Within r2SCAN+rVV10, orthorhombic Ba$_2$MgZrS$_5$ (Cmc2$_1$) is found to have an electron effective mass of 0.66 m_0.

triclinic MgFeF$_4$ (P$\bar{1}$) was studied in r2SCAN+U, where its electron effective mass equals 28.00 m_0.

Within r2SCAN+rVV10, Sc2OBr3 (C2/m) is found to have an electron effective mass of 3.10 m_0.

monoclinic As$_2$P (C2/m) was studied in r2SCAN+rVV10, where its electron effective mass equals 0.35 m_0.